Computed values

When Al(CH3)2Cp adsorbed on Al/Cu-terminated θ-CuAl2(101) is calculated with r2SCAN+rVV10//rev-vdW-DF2 (remark: the same calculation in rev-vdW-DF2 missed its lab check), the formation energy (against Al(CH3)2Cp(g)) is -1.45 eV and the E_f [reference phases: Al(s), CH4(g), H2(g)] is 6.43 eV.
We ran HSE06 on H at an interstitial site in amorphous In-Ga-Zn oxide (In:Ga:Zn = 1:3:2 at. ratio) (averaged over 5 sites with the hydroxyl O coordinated by 1 In and 1 Ga, EF at the CBM, referenced to ½H2) (remark: a learned potential made the glass; not checked against measurements) and found that its defect formation energy, q = +1 is -0.45 eV.
We ran RPBE//rev-vdW-DF2 on Al(iPr-amd)(C2H5) adsorbed on Al-terminated NiAl(100) (iPr-amd: N,N'-diisopropylacetamidinate) (remark: the same calculation in rev-vdW-DF2 missed its lab check) and found that its formation energy relative to Al(s), CH4(g), NH3(g) and H2(g) is 8.83 eV.
We ran rev-vdW-DF2 on CH3CH on Al-terminated D0₂₃-ZrAl3(110) (remark: this method missed its lab check) and found that its formation energy referenced to gas-phase CH4 and H2 is 1.11 eV.
When Al on Si's site near the interface of SiO2 on Si0.75Ge0.25(001) strained to Si (1.3 Å into the amorphous SiO2 from interface 1, at a site bonded to 4 O, Fermi level at the VBM of Si0.75Ge0.25, against fcc Al and Si) is calculated with r2SCAN (remark: one site in one model; not checked against measurements), the formation energy (q = -1) is -0.35 eV.
When the Fe interstitial near the SiO2/Si(001) interface (model 2) (1.5 Å into the Si from interface 1, bonded to 4 O at charge +2, bonded to 6 Si at charge -2, Fermi level at the VBM of Si, against bcc Fe) is calculated with r2SCAN (remark: one site in one model; includes a wider rearrangement of the stack; not checked against measurements), the formation energy (q = -1) is 3.31 eV.
We ran DD-PBE0 on O at an interstitial site in amorphous In-Ga-Zn oxide (In:Ga:Zn = 2:1:2 at. ratio) (where the defect of charge 0 is a peroxide species, first O coordinated to Ga at 1.88 Å and In at 2.24 Å, second to In at 2.19 and 2.24 Å, EF at the bottom of the conduction band, with respect to 1/2 O2) (remark: a learned potential made the glass; not checked against measurements, and a related check on crystals missed; one site in one model; includes a lasting rearrangement of the glass) and found that its defect formation energy, q = -2 is -1.40 eV.
We ran optB88-vdW//rev-vdW-DF2 on Ir(CH2CH)(C2H4)(acac) adsorbed on Ir(100) (acac: acetylacetonate) (remark: the same calculation in rev-vdW-DF2 missed its lab check) and found that its formation energy relative to Ir(s), CH4(g), H2O(g) and H2(g) is 6.21 eV.
When P replacing In near the interface of Al2O3 on In-terminated InP(001) (3.0 Å into the InP from interface 1, the upper cation-terminated (001) face of InP against Al2O3, at a site bonded to 4 P, Fermi level at the VBM of InP, against black P and tetragonal In) is calculated with r2SCAN (remark: one site in one model; includes a wider rearrangement of the stack; not converged with the cell's size; not checked against measurements), the formation energy (q = 0) is 2.05 eV.
We ran r2SCAN+rVV10 on an O vacancy near the interface of amorphous Al2O3 on single-layer MoS2 (6.3 Å from interface 2 on the amorphous Al2O3 side, site bound to 3 Al, Fermi energy at the valence band edge of the MoS2 monolayer, chemical potential from molecular O2) (remark: one site in one model; includes a wider rearrangement of the stack; an unsure charge correction; not checked against measurements) and found that its formation energy (q = +1) is 4.11 eV.
We ran HSE06 on N interstitial near the amorphous Al2O3/amorphous InGaZnO4 interface (1.1 Å into the amorphous InGaZnO4 from interface 1, bonded to 1 Ga + 2 O at charge +3, bonded to 1 Al + 1 Ga + 1 O + 1 Zn at charge -1, Fermi level at the VBM of amorphous InGaZnO4, against N2 molecules) (remark: one site in one model; not converged with the cell's size; not checked against measurements) and found that its formation energy (q = +3) is -3.39 eV.
We ran r2SCAN on O vacancy in the vicinity of the a-HfO2/a-La2O3 interface (z = 1.2 Å into a-HfO2 (z = 0 at interface 2), bonding neighbors: 3 Hf, 1 La, EF = 0 at the a-La2O3 VBM, O2 molecules as chemical potential reference) (remark: one site in one model; a lower structure may be missing; not checked against measurements) and found that its formation energy (q = +2) is -0.07 eV.
We ran optB88-vdW//rev-vdW-DF2 on O adatom on Al/Rh-terminated RhAl(110) pre-dosed with Al(CH3) at 6.9 nm⁻² (surface cell area 1.01 nm²) (remark: the same calculation in rev-vdW-DF2 missed its lab check on clean surfaces; an adsorbed state may be short-lived) and found that its formation energy referenced to gas-phase H2O and H2 is 0.48 eV and its weakening of adsorption relative to the clean surface (positive if weaker) is 1.21 eV.
When CH2OH adsorbed on Si-terminated ZrSi2(021) (axes c < a < b) is calculated with r2SCAN+rVV10//rev-vdW-DF2 (remark: the same calculation in rev-vdW-DF2 missed its lab check), the formation energy relative to CH4(g), H2O(g) and H2(g) is 0.29 eV.
We ran HSE06 (relaxed in HSE06) on (O2)_i in amorphous In–Ga–Zn–O (In:Ga:Zn = 4:2:3) (at a site beside a void where it rests at charge 0 as a triplet O2 molecule, with O bonded to Zn at 2.32 Å, Zn at 2.37 Å, and O bonded to Zn at 2.23 Å, Fermi level at the conduction band minimum, against O2 gas) (remark: a learned potential made the glass; not checked against measurements, and a related check on crystals missed; without dispersion; one site in one model) and found that its defect formation energy, q = -2 is 0.40 eV.
When RuO(CH2CHCHCH2) adsorbed on Ru(10-15) precovered with 8.9 O per nm² (1.35 nm² cell) is calculated with rev-vdW-DF2 (remark: this method missed its lab check on clean surfaces; the layer rearranges into a higher form than its reference, and a lower one may exist; the search may have missed a lower arrangement of the layer), the formation energy relative to Ru(s), CH4(g), H2O(g) and H2(g) is 4.18 eV.